[r2SCANh] zinc blende indium(III) phosphide, external pressure of 2 GPa: calculated bandgap = 1.77 eV; vs measured: InP (zinc blende, F-43m) at ambient pressure: band gap 1.34 eV (300 K)